Computed values

According to rev-vdW-DF2//r2SCAN+rVV10, the reaction 1/2 I2(g) → I(surface) on silicon (111) surface, initially bare with a (2×2) adatom and rest-atom structure, with 1.3 × 10¹⁴ I atoms/cm² adsorbed (simulation cell with a 1.53 nm² cross-section parallel to the surface) (remark: r2SCAN+rVV10 missed its lab check on metals; a rebuilt layer, which a real surface needn't reach) has a mean reaction energy between zero coverage and this coverage of -1.93 eV.

According to LAK on r2SCAN geometries, an O atom (bonded to 1 In and 2 Ga; 3.66 Å from the defect) at an O vacancy holding one H (charge -1; as H on metal; the missing O was bonded to 2 In and 1 Zn; nearest metals In at 1.5 Å, In at 1.8 Å, Zn at 2.1 Å, Ga at 3.3 Å and Zn at 3.5 Å) in amorphous InGaZnO4 of low density (5.24 g/cm³) (remark: such values missed their lab check; a learned potential made the glass; it may ionize in a larger cell; metals trap two of the electrons, and in HSE06 such forms are almost never as stable as charge +1) has a C_Q (e²qQ/h) of ¹⁷O of 3.32 MHz.

At the r2SCAN on r2SCAN+rVV10 geometries level, a Ti atom (in C9H21O3Ti; bonded to 3 O, and to O of the surface) of the adsorbed product of the step O-H* + Ti(OiPr)4 → O-Ti(OiPr)3* + iPrOH on Ge(100)-(2×1) slab with one OH at the same end of every dimer in a row and one H at the opposite end (0.78 nm⁻² coverage) (remark: the product may have lower forms) shows a ground-state Bader charge of Ti of 2.22 e.

According to PBEsol, random substitution of iridium by germanium in iridium in #225 (5.8 for every 100 atomic sites of the perfect crystal) has a typical Ge–Ge nearest-neighbor distance of 3.50 Å, a typical nearest-neighbor distance from Ge to Ir of 2.66 Å and a typical Ir–Ir nearest-neighbor distance of 2.69 Å.

According to r2SCAN, a substrate-free layer, 1.22 nm thick, parallel to the (100) plane of PtAl in #198 (10 atomic layers, Al/Pt termination on both surfaces, each cut 0.92 Å above the next Al/Pt layer, ordered N adlayer on the top surface at 4.2 atoms/nm², T = 300 K, transport along the higher-conductance in-plane <100> direction, projected onto atomic spheres) (remark: the adsorbed layer is unstable against desorbing as molecules) has a relative contribution of atomic layer 6 from the top (aluminum and platinum) to the ballistic conductance of 8.2 %, a relative contribution of atomic layer 7 from the top (aluminum and platinum) to the ballistic conductance of 9.0 %, a relative contribution of atomic layer 8 from the top (aluminum and platinum) to the ballistic conductance of 7.7 %, a relative contribution of atomic layer 9 from the top (aluminum and platinum) to the ballistic conductance of 13.0 % and a relative contribution of atomic layer 10 from the top (aluminum and platinum) to the ballistic conductance of 12.8 %.

At the HSE06 on r2SCAN geometries level, an O atom (bonded to 1 In, 2 Ga and 1 Zn; 3.18 Å from the defect) at an O vacancy (charge +2; the missing O was bonded to 1 In and 2 Ga; nearest metals Ga at 2.0 Å, In at 2.4 Å, Ga at 3.0 Å, Ga at 3.1 Å and Ga at 3.2 Å) in amorphous In-Ga-Zn oxide (In:Ga:Zn = 1:2:1) (remark: such values missed their lab check; a learned potential made the glass) shows a C_Q (e²qQ/h) of ¹⁷O of 2.56 MHz.

At the DD-PBE0 on HSE06 geometries level, a pair made of calcium at the gallium position and indium at the gallium position in wurtzite gallium(III) nitride in #186 (charge +1, spin 1, about Cs symmetry, nucleus: Ca with 5 N at 2.19 to 2.90 Å, part of the defect, 2.26 Å from the atom with the most spin) (remark: the isotropic part lacks core polarization) shows an isotropic ⁴³Ca hyperfine coupling a of -9.12 MHz and an anisotropic ⁴³Ca hyperfine constant b (A∥ = a + 2b) of 2.94 MHz.

According to r2SCAN+rVV10, a loss peak (mostly the rock of CH3 bonded to N) in the infrared difference spectrum (after less before, reacting groups only, field normal to the surface, 20 cm-1 line width) of the step NMe2* → NMe* + CH3* (earlier: NMe2 is adsorbed alone) on bare Ru(0001) (1.0 nm² cell) (remark: such values missed their lab check in r2SCAN+rVV10; the product may have lower forms) has a ν̃_harm of 1208 cm-1.

At the HSE06 level, Ca on Y's site in cubic Y2O3 in Ia-3 (charge 0, spin 1/2, on the Y site with 6 O at a mean 2.28 Å, about C1 symmetry, nucleus: O with 3 Y at 2.30 to 2.53 Å and 1 Ca at 2.52 Å, with the most spin) (remark: a lower, rearranged state exists) shows an integrated p spin density inside the atomic PAW sphere of 0.632 electrons.

At the r2SCAN+rVV10//rev-vdW-DF2 level, solid Ba(thd)2(thf)4 (molecular crystal in the C2/c structure, primitive cell of 2 formula units) (remark: the same calculation in rev-vdW-DF2 missed its lab check on differences between like compounds) shows an energy of sublimation in the static-lattice approximation of 203.8 kJ mol⁻¹ and a sublimation enthalpy at 298 K from the static energy with a −2RT correction of 198.8 kJ mol⁻¹.

At the DD-r2SCAN level, S on C's site next to interstitial C in 4H-SiC in P63mc (on the hexagonal site of C, net spin 0 μB at charge +2 and 1 μB at charge +1) (remark: it has rearranged away from the named sites; the pair isn't bound at some charges; the carrier changes its orbital on the way; such barriers missed their lab check, and real ones can be far lower) shows a classical barrier for hole capture at charge state +1 (configuration-coordinate diagram) of 0.13 eV and an activation barrier for capture of a hole at charge +1, Marcus model of 0.11 eV.

At the r2SCAN+rVV10 level, a C atom (in C2H3O; bonded to O and C, and to 3 Ta of the surface) of reacted acetic acid (split into C2H3O (on Ta), O (on Ta) and H (on Ta)) on bare θ-TaN(0001), ending in Ta (1.12 nm⁻² coverage) (remark: the surface is metastable, as it has a lower form; other products may be lower) shows a length of the C–O bond of 1.44 Å, a C–C bond length of 1.50 Å, a shortest adsorbate–surface C–Ta distance of 2.25 Å, a maximum bond length r_max(C–Ta_surf) of 2.36 Å and a vertical position with respect to the top non-H surface atom prior to adsorption of 1.5 Å.

At the PBE0-D3(BJ)/SMD//B3LYP-D4 with no outer waters level, the aqueous conversion of [Zn(C6H18N4)(H2O)2]²⁺ (distorted octahedral, singlet, ligand bound by 4 amine N) to [Zn(C6H18N4)]²⁺ (tetrahedral, singlet, ligand bound by 4 amine N) (balanced by liquid water; ligand, in any protonation state: triethylenetetramine) (remark: not checked against measurements) shows a standard ΔG at 25 °C of -4.1 kJ mol⁻¹.

According to HSE06 at r2SCAN's lattice, a pair made of magnesium at the scandium position and nitrogen at the oxygen position in cubic scandia (charge state 0, C1 symmetry) has a d(N–O) at the defect of 1.530 Å and a mean separation of the defect's magnesium atom from 2 neighbouring oxygen atoms of 2.012 Å.

According to LAK on r2SCAN geometries, molybdenum-doped α-Ga₂O₃ (R-3c), 6.25% Ga-site substitution, 2.6×10²¹ cm⁻³ (periodically repeated neutral dopants, lattice constants fixed at the undoped r2SCAN values, no SOC) (remark: not checked against measurements; other states lie between the host-like edges) has a theoretical ΔE_g on doping (host-like band edges) of 0.292 eV.

According to optB88-vdW//rev-vdW-DF2, the reaction Ni(CH2CHCH2)2* → Ni(CH2CHCH2)(CH2CHCH)* + H* on Ni/Si-terminated NiSi(111) precovered with 2.6 N(CH3)2 per nm² (1.16 nm² cell) (remark: the same calculation in rev-vdW-DF2 missed its lab check on clean surfaces' barriers; the layer rearranges into a higher form than its reference, and a lower one may exist; any barrier to entering the layer is left out) has an E_a,app (from the gas-phase reactant) of -0.84 eV.

At the DD-PBE0 level, one added water molecule (whole or as two hydroxyls) in amorphous In-Ga-Zn oxide (In:Ga:Zn = 1:1:4) (mean over sites beside voids, Fermi level at the conduction band minimum, against water vapour) (remark: a learned potential made the glass; not checked against measurements, and a related check on crystals missed; without dispersion) shows an E_f at q = 0, intact molecule of -0.48 eV.

According to ωB97X-D3(BJ), the gas-phase ligand exchange Mo(CH2CHCH2)Cp(CO)2 + Al(CH3)2Cl → MoCpCl(CO)2 + Al(CH2CHCH2)(CH3)2 has a 298 K reaction entropy at 1 bar of 26.9 J/(mol K) and a ZPE correction to ΔH_rxn of -5.9 kJ mol⁻¹.

According to rev-vdW-DF2, loss of one H from adsorbed AlH₃(N(CH₃)₃) to adsorbed AlH₂(N(CH₃)₃) plus adsorbed H on the Mo(110) surface precovered with 5.3 I per nm² (1.12 nm² of surface per periodic cell) has a transition-state Al–H bond length for the bond being broken of 2.13 Å, a ν_imag of the transition state (magnitude, slab frozen) of 575 cm-1, a q_Bader(ads) at the TS of 0.10 e and an E_ZPE(TS) − E_ZPE(IS) of -0.08 eV.

According to r2SCAN, Re on C's site in C in Fd-3m (charge +1, 2 unpaired electrons) has an off-centre shift of rhenium relative to the lattice site of 0.01 Å.

According to binary-encounter-Bethe (BEB) theory on G0W0 levels//ωB97X-D3(BJ), gaseous GeF4(OMe2) (name: (dimethyl ether)tetrafluorogermanium) (remark: this method missed its lab check) has a peak electron-impact total ionization cross section (TICS) of 14.3 Å².

At the HSE06 level, Ag on Y's site in YAG (Y3Al5O12) in Ia-3d (remark: a charge may not be stable; the carriers may be the host's own; a further charge may be stable) shows a most positive thermodynamically stable charge state of 2 e.

According to HSE06-D3(BJ)//r2SCAN+rVV10, the etch step (*O)2SiF2 + ClF3(g) → (*O)SiF3 + *OClF2 (ClF3 breaking the Si-O back bond) on SiO₂(0001) (α-quartz, 9.7 geminal SiOH/nm²) (computational cell spanning 1.44 nm² in the surface plane) has a theoretical thin-slab energy gap before the reaction step, taking surface states into account of 7.41 eV, a slab valence band maximum (VBM) including surface states, relative to vacuum, before reaction of -9.10 eV, a lowest unoccupied level of the slab relative to the vacuum level before reaction of -1.69 eV and a theoretical energy gap E_g of the thin slab with its surface states after reaction, before product desorption of 4.71 eV.

According to optB88-vdW//rev-vdW-DF2, an adlayer of CuCp on Al/Cu-terminated θ-CuAl2(101) (1.88 nm² of surface per periodic cell) (remark: not checked against measurements) has an adlayer formation energy per adsorbate at 0.5/nm², with bulk Cu, gaseous CH₄ and gaseous H₂ as reference states of 5.07 eV, an adlayer formation energy per adsorbate at 1.1/nm², with bulk Cu, gaseous CH₄ and gaseous H₂ as reference states of 5.08 eV, an adlayer formation energy per adsorbate at 2.7/nm², with bulk Cu, gaseous CH₄ and gaseous H₂ as reference states of 5.26 eV, an adlayer formation energy per adsorbate at 3.2/nm², with bulk Cu, gaseous CH₄ and gaseous H₂ as reference states of 5.36 eV, an adlayer formation energy per adsorbate at 4.3/nm², with bulk Cu, gaseous CH₄ and gaseous H₂ as reference states of 5.48 eV and an adlayer formation energy per adsorbate at 5.3/nm², with bulk Cu, gaseous CH₄ and gaseous H₂ as reference states of 6.03 eV.